Simulation summary

In2CuSn in #164 / PBE / ΔEf: 0.1 eV per atom
InScO3 in #194 / PBEsol / ΔEf: -2.6 eV per atom
full-Heusler VMn2Si / PBEsol / ΔEf: -0.6 eV per atom
Pt2Pd2GeSn in #47 / SCAN / ΔEf: -0.5 eV per atom
Ta2Mo2S7Se in P3m1 / PBE+D3(BJ) / ΔEf: -1.0 eV per atom
CdSn3O4 in #99 / r2SCAN (remark: doubtful: it includes the strain energy of another functional's geometry) / ΔEf: -1.2 eV per atom
SnZn2Te3 in #139 / PBE / ΔEf: -0.2 eV per atom
HfTi4Al2N7 in #160 / r2SCAN (remark: doubtful: it includes the strain energy of another functional's geometry) / ΔEf: -1.7 eV per atom
CaCu5-type LaCu5 / r2SCAN / ΔEf: -0.1 eV per atom [lab value: formation enthalpy = -75.7 kJ/mol (298 K)]
TiIrPd2Si4 in Pm / rSCAN (remark: doubtful: it includes the strain energy of another functional's geometry) / ΔEf: -0.4 eV per atom
Ge3SSe2 in Immm / PBE / ΔEf: -0.2 eV per atom
cobalt antimonate in #136 / rSCAN (remark: doubtful: it includes the strain energy of another functional's geometry) / ΔEf: -1.6 eV per atom
Si3GeO8 in #65 / PBEsol / ΔEf: -2.5 eV per atom
BaHfS3 in P4mm / PBEsol / ΔEf: -1.9 eV per atom
P2O2Se in #139 / MACE-MPA-0 (machine-learned potential) / ΔEf: -0.2 eV per atom
Au3Sb2Sn in #65 / PW91 (remark: doubtful: it includes the strain energy of another functional's geometry) / ΔEf: 0.0 eV per atom
Ga2OTeI2 in #25 / PBEsol (remark: doubtful: it includes the strain energy of another functional's geometry) / ΔEf: -0.6 eV per atom
YScO3 in P63/mmc / LDA (remark: doubtful: it includes the strain energy of another functional's geometry) / ΔEf: -3.9 eV per atom
DyFe2CoGa2 in #191 / PBE / ΔEf: -0.3 eV per atom
Mn3FePd3Ni in #44 / PET-OMat-S (machine-learned potential) (remark: not the ground state) / ΔEf: -0.1 eV per atom
DyNi8Ge5 in #59 / PBE / ΔEf: -0.4 eV per atom
MnFe2Ni3 in #10 / PBEsol (remark: doubtful: it includes the strain energy of another functional's geometry) / ΔEf: 0.0 eV per atom
CdZnIn4O8 in #216 / PBEsol / ΔEf: -1.6 eV per atom
O3-lithium chromium oxide / PBEsol (remark: not the ground state) / ΔEf: -2.1 eV per atom